Computed values

HISS run on monoclinic HfO2 in P21/c, substitutional Ca on the Hf site next to the H interstitial, spin state with total moment 1 μB for defect charge 0 and 0 μB for defect charge -1 (remark: one charge is never the lowest (negative U)) finished: mass-weighted displacement ΔQ between charge states 0 and -1 = 3.74 amu^½ Å, largest shift in atomic position between the relaxed 0 and -1 charge states = 0.24 Å
DD-r²SCAN run on HfZrO4 in Pc, F on O's site, on the O site with 1 Hf + 2 Zr neighbours at a mean 2.11 Å, net spin 0 μB at charge +1 and 1 μB at charge 0, in a metastable form at charge +1 finished: mass-weighted displacement ΔQ between charge states +1 and 0 = 1.86 amu^½ Å, largest shift in atomic position between the relaxed +1 and 0 charge states = 0.18 Å